Calculated properties

| Compound | Symmetry | Case | Theory | Result |
|---|---|---|---|---|
| W<sub>3</sub>Hf<sub>3</sub>Ge<sub>2</sub>Si | P-62m | lattice parameters set to Ti<sub>3</sub>W<sub>3</sub>Ge<sub>2</sub>Si values | HSE06 | near-Fermi-level density of states (DOS, window half-width ≈ 0.2 eV) 0.571 states/eV per atom |
| Sc<sub>4</sub>As<sub>3</sub>S | Cmmm | - | r²SCAN+rVV10 | near-Fermi-level density of states (DOS, window half-width ≈ 0.2 eV) 0.228 states/eV per atom |
| GeSe | Cmcm | on the lattice of GeTe | r²SCAN+rVV10 | near-Fermi-level density of states (DOS, window half-width ≈ 0.2 eV) 0.107 states/eV per atom |
| Hf<sub>3</sub>C<sub>2</sub>N | P-3m1 | - | HSE06 | near-Fermi-level density of states (DOS, window half-width ≈ 0.2 eV) 0.127 states/eV per atom; Voigt–Reuss–Hill shear modulus 204.1 GPa; Young's modulus (Voigt–Reuss–Hill average) 484.6 GPa; elastic stiffness c11 532.0 GPa; elastic stiffness c12 124.7 GPa; elastic stiffness c13 122.5 GPa |
| Ta4Si3Ge | C2/m | - | PBEsol | near-Fermi-level density of states (DOS, window half-width ≈ 0.2 eV) 0.391 states/eV per atom; Voigt–Reuss–Hill shear modulus 68.37 GPa; Young's modulus (Voigt–Reuss–Hill average) 181.8 GPa; Poisson's ratio (Hill) 0.330; v<sub>L</sub> (polycrystal) 4.822 km s⁻¹; v<sub>t</sub> (polycrystal) 2.430 km s⁻¹ |
| Ir2CdAl | P4/mmm | - | WC | near-Fermi-level density of states (DOS, window half-width ≈ 0.2 eV) 0.353 states/eV per atom; Fermi-surface average of v<sub>F</sub> 6.842 10⁵ m/s |
| CuAl | P6/mmm | under uniaxial strain of -2.4% in the [1-100] direction | LDA | near-Fermi-level density of states (DOS, window half-width ≈ 0.2 eV) 0.290 states/eV per atom; strain-induced change in total energy 3.927 meV per atom; uniaxial stress (tension positive) -3.892 GPa |
| Fe2CoGe | P4/mmm | - | PBEsol | near-Fermi-level density of states (DOS, window half-width ≈ 0.2 eV) 0.874 states/eV per atom; Fermi-surface average of v<sub>F</sub> 1.820 10⁵ m/s; spin polarization around the Fermi energy -61.04 %; maximum atom-resolved spin moment 2.219 μ_B; elastic stiffness c11 237.0 GPa; elastic stiffness c12 239.6 GPa |
| Al<sub>3</sub>Ru<sub>4</sub>W | I4/mmm | under uniaxial strain of -1.5% in the [100] direction | r2SCAN | near-Fermi-level density of states (DOS, window half-width ≈ 0.2 eV) 0.291 states/eV per atom; uniaxial stress (tension positive) -5.385 GPa |
| TiNbC<sub>2</sub> | Pmmn | lattice parameters set to ZrTiC<sub>2</sub> values | r²SCAN+SOC | near-Fermi-level density of states (DOS, window half-width ≈ 0.2 eV) 0.331 states/eV per atom |
| Al<sub>3</sub>Cu<sub>2</sub>Rh | P-3m1 | - | r2SCAN | near-Fermi-level density of states (DOS, window half-width ≈ 0.2 eV) 0.218 states/eV per atom; direction-averaged Drude plasma frequency 6.139 eV; ħω_p,ab 6.557 eV; free-carrier plasma energy in the c direction 5.201 eV; bulk resistivity × MFP, directional mean 12.31 10⁻¹⁶ Ω m²; basal-plane ρλ 10.87 10⁻¹⁶ Ω m² |
| Zr4TiZn | P4/mmm | - | OFR2 | near-Fermi-level density of states (DOS, window half-width ≈ 0.2 eV) 1.238 states/eV per atom |
| NbNi3 | Pmmn | +2% uniaxial strain along [010], other dimensions held | PBEsol | near-Fermi-level density of states (DOS, window half-width ≈ 0.2 eV) 0.680 states/eV per atom; strain-induced change in total energy 5.672 meV per atom; uniaxial stress (tension positive) 7.305 GPa |
| NiAuTe<sub>2</sub> | R-3m | lattice parameters set to AgNiTe<sub>2</sub> values | r²SCAN+rVV10 | near-Fermi-level density of states (DOS, window half-width ≈ 0.2 eV) 0.604 states/eV per atom; Fermi-surface average of v<sub>F</sub> 6.700 10⁵ m/s |
| Al<sub>2</sub>Cu<sub>2</sub>Ti | I4/mmm | - | SCAN+rVV10 | near-Fermi-level density of states (DOS, window half-width ≈ 0.2 eV) 0.342 states/eV per atom; spin polarization around the Fermi energy 18.65 %; maximum atom-resolved spin moment 0.653 μ_B |
| VO (vanadium(II) oxide) | R-3m | - | r2SCAN | near-Fermi-level density of states (DOS, window half-width ≈ 0.2 eV) 0.672 states/eV per atom; Fermi-surface average of v<sub>F</sub> 4.733 10⁵ m/s |